## a-InGaZnO4, O atom (of a hydroxyl; neighbours Ga at 2.01 Å (which has 5 O), Zn at 2.01 Å (4 O), Zn at 2.10 Å (5 O); H at 0.971 Å; 0.97 Å from the defect) at interstitial H (charge +1; as a hydroxyl; nearest metals Ga at 2.4 Å, Zn at 2.4 Å, Zn at 2.5 Å, Zn at 2.8 Å and Ga at 2.9 Å)
r2SCAN results
remark: such values missed their lab check; a learned potential made the glass
C_Q(¹⁷O): -6.19 MHz
asymmetry parameter η of the electric field gradient tensor: 0.62

## a-InGaZnO (In:Ga:Zn = 10:1:1), O atom (bonded to 4 In; 2.60 Å from the defect) at an O vacancy holding one H (charge +1; as H on metal; the missing O was bonded to 4 In; nearest metals In at 2.2 Å, In at 2.2 Å, In at 2.5 Å, In at 3.1 Å and Zn at 3.4 Å)
r2SCAN results
remark: such values missed their lab check; a learned potential made the glass; the sign means little, as η is near 1
C_Q(¹⁷O): -1.24 MHz
asymmetry parameter η of the electric field gradient tensor: 0.96

## amorphous In-Ga-Zn oxide (In:Ga:Zn = 1:1:4), O atom (bonded to 1 In and 2 Zn; 3.91 Å from the defect) at interstitial H (charge -1; as a hydroxyl; nearest metals Zn at 2.3 Å, In at 2.6 Å, Ga at 2.7 Å, In at 2.8 Å and Ga at 2.8 Å)
LAK on r2SCAN geometries results
remark: such values missed their lab check; a learned potential made the glass; it may ionize in a larger cell; metals trap two of the electrons, and in HSE06 such forms are almost never as stable as charge +1
C_Q(¹⁷O): 4.54 MHz

## amorphous In-Ga mixed oxide with a molar In-to-Ga ratio of 1:1, O atom (bonded to 3 In; 3.57 Å from the defect) at an O vacancy holding one H (charge -1; as H on metal; the missing O was bonded to 3 In; nearest metals In at 1.7 Å, In at 1.9 Å, In at 2.4 Å, Ga at 3.4 Å and In at 3.4 Å)
r2SCAN results
remark: such values missed their lab check; a learned potential made the glass; metals trap two of the electrons, and in HSE06 such forms are almost never as stable as charge +1
C_Q(¹⁷O): 4.49 MHz
asymmetry parameter η of the electric field gradient tensor: 0.64

## amorphous In-Ga-Zn oxide (In:Ga:Zn = 4:2:3), O atom (bonded to 2 In and 1 Ga; 3.73 Å from the defect) at an O vacancy holding one H (charge -1; as H on metal; the missing O was bonded to 3 In; nearest metals In at 1.4 Å, In at 2.1 Å, In at 2.3 Å, Zn at 2.9 Å and Zn at 3.3 Å)
HSE06 on r2SCAN geometries results
remark: such values missed their lab check; a learned potential made the glass; it may ionize in a larger cell; metals trap two of the electrons, and in HSE06 such forms are almost never as stable as charge +1
C_Q(¹⁷O): 5.15 MHz

## a-InGaZnO (In:Ga:Zn = 5:1:3), O atom (bonded to 3 In and 1 Zn; 2.69 Å from the defect) at an O vacancy holding one H (charge +1; as H on metal; the missing O was bonded to 3 In and 1 Zn; nearest metals In at 1.9 Å, In at 2.5 Å, In at 2.5 Å, Zn at 2.6 Å and In at 3.3 Å)
r2SCAN results
remark: such values missed their lab check; a learned potential made the glass; includes a lasting rearrangement of the glass
C_Q(¹⁷O): 2.91 MHz
asymmetry parameter η of the electric field gradient tensor: 0.87

## a-InGaZnO (In:Ga:Zn = 4:1:1), O atom (bonded to 3 In and 1 Zn; 2.86 Å from the defect) at an O vacancy holding one H (charge -1; as H on metal; the missing O was bonded to 2 In and 1 Ga; nearest metals In at 1.7 Å, In at 1.8 Å, In at 2.1 Å, In at 3.0 Å and In at 3.6 Å)
LAK on r2SCAN geometries results
remark: such values missed their lab check; a learned potential made the glass; it may ionize in a larger cell; metals trap two of the electrons, and in HSE06 such forms are almost never as stable as charge +1
C_Q(¹⁷O): 2.84 MHz

## amorphous In-Zn mixed oxide with a molar In-to-Zn ratio of 1:1, O atom (bonded to 1 In and 3 Zn at 1.92 to 2.35 Å), no defects, quench #2
HSE06 on r2SCAN geometries results
remark: such values missed their lab check; a learned potential made the glass
C_Q(¹⁷O): 3.87 MHz

## amorphous In-Ga-Zn oxide (In:Ga:Zn = 2:1:1), O atom (bonded to 2 In and 2 Ga; 2.52 Å from the defect) at interstitial H (charge -1; as H on metal; nearest metals In at 1.9 Å, In at 2.0 Å, Ga at 3.2 Å, Ga at 3.3 Å and In at 3.3 Å)
r2SCAN results
remark: such values missed their lab check; a learned potential made the glass; usually not the lowest form at this charge
C_Q(¹⁷O): 4.22 MHz
asymmetry parameter η of the electric field gradient tensor: 0.71

## amorphous In-Ga-Zn oxide (In:Ga:Zn = 2:1:3), O atom (bonded to 2 In, 1 Ga and 1 Zn; 3.57 Å from the defect) at an O vacancy holding one H (charge +1; as H on metal; the missing O was bonded to 2 In and 2 Zn; nearest metals In at 1.9 Å, Zn at 1.9 Å, In at 2.4 Å, Zn at 2.4 Å and Zn at 3.7 Å)
r2SCAN results
remark: such values missed their lab check; a learned potential made the glass
C_Q(¹⁷O): -1.94 MHz
asymmetry parameter η of the electric field gradient tensor: 0.77

## amorphous In-Ga mixed oxide with a molar In-to-Ga ratio of 3:1, O atom (bonded to 2 In and 1 Ga; 2.47 Å from the defect) at interstitial H (charge -1; as H on metal; nearest metals Ga at 1.7 Å, In at 1.7 Å, Ga at 2.6 Å, In at 2.9 Å and In at 3.4 Å)
r2SCAN results
remark: such values missed their lab check; a learned potential made the glass; usually not the lowest form at this charge; includes a lasting rearrangement of the glass
C_Q(¹⁷O): 5.96 MHz
asymmetry parameter η of the electric field gradient tensor: 0.28

## a-InGaZnO (In:Ga:Zn = 1:3:2), O atom (bonded to 2 Ga and 2 Zn at 1.88 to 2.24 Å), no defects, quench #1
r2SCAN results
remark: such values missed their lab check; a learned potential made the glass
C_Q(¹⁷O): 3.67 MHz
asymmetry parameter η of the electric field gradient tensor: 0.32

## amorphous Ga-Zn mixed oxide with a molar Ga-to-Zn ratio of 1:1, O atom (bonded to 2 Ga and 2 Zn; 3.00 Å from the defect) at an O vacancy holding one H (charge -1; as H on metal; the missing O was bonded to 1 Ga and 3 Zn; nearest metals Ga at 1.5 Å, Zn at 1.7 Å, Zn at 1.8 Å, Zn at 2.0 Å and Ga at 3.3 Å)
HSE06 on r2SCAN geometries results
remark: such values missed their lab check; a learned potential made the glass; metals trap two of the electrons, and in HSE06 such forms are almost never as stable as charge +1
C_Q(¹⁷O): -2.94 MHz

## amorphous In-Ga-Zn oxide (In:Ga:Zn = 2:1:2), O atom (bonded to 3 Zn; 2.78 Å from the defect) at interstitial H (charge -1; as a hydroxyl; nearest metals In at 2.6 Å, In at 2.6 Å, Zn at 2.7 Å, Zn at 2.8 Å and Zn at 3.0 Å)
HSE06 on r2SCAN geometries results
remark: such values missed their lab check; a learned potential made the glass; it may ionize in a larger cell; metals trap two of the electrons, and in HSE06 such forms are almost never as stable as charge +1; includes a lasting rearrangement of the glass
C_Q(¹⁷O): 3.29 MHz

## a-Ga2O3, O atom (bonded to 3 Ga; 2.68 Å from the defect) (the higher in coupling of 2 such) at an O vacancy holding one H (charge -1; as H on metal; the missing O was bonded to 3 Ga; nearest metals Ga at 1.6 Å, Ga at 1.6 Å, Ga at 2.1 Å, Ga at 3.3 Å and Ga at 3.4 Å)
r2SCAN results
remark: such values missed their lab check; a learned potential made the glass; metals trap two of the electrons, and in HSE06 such forms are almost never as stable as charge +1
C_Q(¹⁷O): 6.69 MHz
asymmetry parameter η of the electric field gradient tensor: 0.30

## amorphous Ga-Zn mixed oxide with a molar Ga-to-Zn ratio of 5:1, O atom (bonded to 3 Ga; 3.05 Å from the defect) (the lower in coupling of 2 such) at an O vacancy holding one H (charge +1; as H on metal; the missing O was bonded to 2 Ga and 2 Zn; nearest metals Ga at 1.9 Å, Zn at 2.0 Å, Zn at 2.3 Å, Ga at 2.4 Å and Ga at 3.2 Å)
r2SCAN results
remark: such values missed their lab check; a learned potential made the glass; the sign means little, as η is near 1
C_Q(¹⁷O): -5.44 MHz
asymmetry parameter η of the electric field gradient tensor: 0.98